Computed values

When a V atom (in C3H8O3V; bonded to 3 O, and to O of the surface) of the adsorbed product of the step O-VO(OiPr)2* + H2O → O-VO(OH)(OiPr)* + iPrOH (earlier: VO(OiPr)3 binds at O-H and loses OiPr as iPrOH) on SiO2(101) (α-cristobalite, single SiOH: 4.9 nm⁻²) (coverage 0.61 per nm²) is calculated with r2SCAN ΔSCF on r2SCAN+rVV10 geometries (remark: not checked against measurements; the product may have lower forms; less sure, as electrons probably drifted into a level that the hole pulls down; less sure for a transition metal in a compound), the core-level V 2p3/2 binding-energy shift (relative to V bonded to 4 O in gaseous VO(OiPr)3) is 0.85 eV and the final-state (screening) part of the V 2p3/2 shift (relative to V bonded to 4 O in gaseous VO(OiPr)3) is -0.44 eV.